DFT results

formula & symmetry & functional & result \\
\hline
orthorhombic ordered Cu$_{2}$Br$_{0.5}$Cl$_{2.5}$ & Pmmn, orthorhombic & r²SCAN shifted to the HSE06 gap & calculated absorption threshold measured from the band-gap energy 0.09 eV; optical absorption edge at 10 μm⁻¹ (direct transitions only) 0.41 eV; absorption coefficient at 589 nm from direct transitions 7.5 per μm; photovoltaic efficiency limit of a 0.5 μm film from direct optical transitions 4.6 % \\
monoclinic AlIrCl$_{6}$ & C2, monoclinic & r²SCAN+rVV10 & effective mass of electrons 3.80 mₑ \\
Ac3O4At & P4/mmm & r²SCAN shifted to the HSE06 gap & ordinary refractive index at 589 nm 2.17; refractive index at 589 nm for light polarized along c 2.08 \\
tetragonal CuMgSi$_{4}$O$_{10}$ & P4/ncc, tetragonal & r²SCAN+U & shortest Si–O bond length 1.60 Å; shortest Cu–O bond length 1.96 Å; shortest Mg–O bond length 2.13 Å \\
rhombohedral ordered In$_{0.5}$Al$_{0.5}$O & R$\bar{3}$m, rhombohedral & r2SCAN & bulk elastic modulus 168 GPa \\
cubic CuZnGa & F$\bar{4}$3m, cubic & r2SCAN & unscreened intraband plasma energy 9.52 eV; lowest plasmon frequency 13.29 eV; LSPR quality factor −ε′/ε″ (λ = 633 nm) 2.1; solar absorptance of an opaque sample 17 %; light transmittance τ$_{v}$ of a 10 nm layer 31 %; average imaginary part of the interband relative permittivity (800–2500 nm) 25 \\
rhombohedral Tl$_{4}$MnIn$_{3}$S$_{8}$ & R$\bar{3}$m, rhombohedral & r2SCAN & E$_{form}$ -0.69 eV/atom \\
tetragonal Ti$_{2}$RhPd & P4/mmm, tetragonal & r2SCAN & largest magnetic moment from the spin density integrated over an atomic sphere 0.50 Bohr magnetons \\
orthorhombic ScZrCu$_{6}$ & Pmm2, orthorhombic & r2SCAN & average atomic basin volume of scandium from Bader analysis 10.2 Å3; average atomic basin volume of zirconium from Bader analysis 13.4 Å3; average atomic basin volume of copper from Bader analysis 14.8 Å3 \\
orthorhombic EuAu & Pnma, orthorhombic & r2SCAN & ρ × λ (worst axis) 24.8 ×10⁻¹⁶ Ω m²; degree of transport spin polarisation -17 % \\
La3ScSb4 & P2/c & HSE06 & calculated energy gap including spin-orbit interaction 0.00 eV \\
tetragonal LaMg$_{9}$Ag$_{2}$ & I4$_{1}$/amd, tetragonal & r2SCAN & spectral position of the reflectivity minimum 460 nm; reflectance at the dip minimum 63 % \\
ThCr2Si2-type SmIr$_{2}$Si$_{2}$ & - & r2SCAN & real permittivity ε′ at 633 nm 3.9; ε$_{2}$ at 633 nm 15 \\
Ag(O2)F & C2221 & HSE06 & largest sphere-integrated O moment magnitude 0.52 Bohr magnetons \\
monoclinic ordered YAgTe$_{0.5}$Se$_{1.5}$ & Cm, monoclinic & r²SCAN+rVV10 shifted to the HSE06 gap & b-axis refractive index at 589 nm 3.26; refractive index for 589 nm light polarised at an angle of 11° to the a-axis 3.31; index of refraction at 589 nm for light polarized 12° from the c-axis 3.40 \\
orthorhombic Cd(VO)$_{2}$(PO$_{4}$)$_{2}$ & Fdd2, orthorhombic & r²SCAN+U & G 72.5 GPa; Young's modulus E 184 GPa; Poisson coefficient 0.27; density ρ 4.41 g cm⁻³; K 129 GPa; A$_{U}$ 0.20 \\
hexagonal Ta$_{2}$Ni$_{3}$Al & P6$_{3}$/mmc, hexagonal & r2SCAN & net magnetization 0.34 T; spin polarisation at the Fermi level 51 % \\
Zr4SiTe5 & C2/m & r²SCAN+rVV10 & V$_{zz}$ at the Si nucleus -0.62 ×10²¹ V/m²; electric field gradient asymmetry η at the silicon nucleus 0.01 \\
CuSn(BO3)2 & P-1 & r²SCAN shifted to the HSE06 gap & optical absorption edge at 1 μm⁻¹ (direct transitions only) 4.06 eV; calculated absorption threshold measured from the band-gap energy 0.05 eV; optical absorption edge at 10 μm⁻¹ (direct transitions only) 4.97 eV; absorption coefficient at 589 nm from direct transitions 0.00 per μm; photovoltaic efficiency limit of a 0.5 μm film from direct optical transitions 0.0 % \\
tetragonal ordered Cs$_{0.5}$K$_{0.5}$TlCl$_{4}$ & I$\bar{4}$, tetragonal & r²SCAN+rVV10 & E$_{form}$ -1.43 eV/atom \\
rhombohedral K$_{3}$LiU$_{3}$S$_{8}$ & R$\bar{3}$m, rhombohedral & r²SCAN+rVV10 & energy above the convex hull 33 meV per atom; cohesive energy E$_{c}$ 4.84 eV/atom; density ρ 4.49 g cm⁻³; ΔH$_{f}$ (incl. SOC) -1.714 eV/atom \\
monoclinic C$_{10}$H$_{15}$ClN$_{4}$O$_{4}$ & P2$_{1}$, monoclinic & r²SCAN+rVV10 & shortest H–O bond length 0.99 Å; shortest C–H bond length 1.08 Å; shortest O–N bond length 1.24 Å; shortest C–N bond length 1.33 Å; shortest C–O bond length 1.41 Å; shortest C–Cl bond length 1.81 Å \\
Sr2Ir4ZnGe3 & P-4m2 & r2SCAN & average atomic basin volume of strontium from Bader analysis 16.8 Å3; average atomic basin volume of iridium from Bader analysis 23.3 Å3; average atomic basin volume of zinc from Bader analysis 13.0 Å3; average atomic basin volume of germanium from Bader analysis 15.5 Å3 \\
tetragonal Hf$_{2}$MoGa$_{5}$ & I4/mmm, tetragonal & r2SCAN & imaginary part of the dielectric constant due to interband transitions at 0.5 eV 80; imaginary part of the dielectric constant due to interband transitions at 0.75 eV 46; imaginary part of the dielectric constant due to interband transitions at 1 eV 35; imaginary part of the dielectric constant due to interband transitions at 1.25 eV 27; imaginary part of the dielectric constant due to interband transitions at 1.5 eV 26; imaginary part of the dielectric constant due to interband transitions at 2 eV 22 \\